Crystal, Symmetry, Case, Functional, Remark, ΔEf [eV atom⁻¹]
AuAgSn2, P21/m, -, vdW-DF, doubtful: it includes the strain energy of another functional's geometry, 0.10
Ni5Ru3, "Amm2, #38", -, MACE-MPA-0 (machine-learned potential), -, 0.12
Au4Ag2LiCd2, "Cm, #8", -, PET-OMAD-S (machine-learned potential), -, -0.21
Cr2Co3Ir3, "Fmmm, #69", -, MACE-MPA-0 (machine-learned potential), -, -0.08
MnAuAg, "I4mm, #107", -, HSE, doubtful: it includes the strain energy of another functional's geometry, -0.18
InAl2GaP3Sb, Pm, -, r²SCAN, -, -0.42
Sr2MnPt3Si4, P-4m2, -, r²SCAN, doubtful: it includes the strain energy of another functional's geometry, -0.86
TiV4Mo, "Cmmm, #65", -, RPA@r2SCAN, -, -0.01
Hf5TaFe4, "P4/mmm, #123", -, BEEF-vdW, doubtful: it includes the strain energy of another functional's geometry, -0.22
NbSn2Se3S3, Cm, -, HSE06+D3(BJ), -, -0.64
Ti6Si2C, P-62m, -, r²SCAN, -, -0.71
Ba2Pb4HfO8, "I4/mmm, #139", -, HSE, -, -1.91
VCrIrSi, F-43m, -, AM05, -, -0.51
Cu2CdGeS3Te, "Cm, #8", -, r²SCAN, -, -0.43
TiMnFeAl, F-43m, -, GAM, doubtful: it includes the strain energy of another functional's geometry, -0.18
Pd4CuNiIn6, "I4/mmm, #139", -, MACE-MPA-0 (machine-learned potential), -, -0.33
ordered InGaS1.5Se1.5, "R3, #146", -, LDA, doubtful: it includes the strain energy of another functional's geometry, -0.52
K2MnH6, "Fm-3m, #225", -, r2SCAN+rVV10, -, -0.23
TaSeS, "Cm, #8", -, r2SCAN+D3(BJ), doubtful: it includes the strain energy of another functional's geometry, -1.06
SnPt3S2Se6, Pm, "sheet, 1 layer", PET-OMat-S (machine-learned potential), doubtful: it includes the strain energy of another functional's geometry, -0.37
ordered Ba0.5Ca0.5Mg2Au3, "I4/mmm, #139", -, TPSS, doubtful: it includes the strain energy of another functional's geometry, -0.54
Zr2PdS6, "P-1, #2", -, LDA, doubtful: it includes the strain energy of another functional's geometry, -1.21
ordered BeHg0.5Zn0.5Se2, "Cm, #8", -, HSE, -, -0.67
Mg2Pb3Se3Te2, Imm2, -, r²SCAN, -, -0.79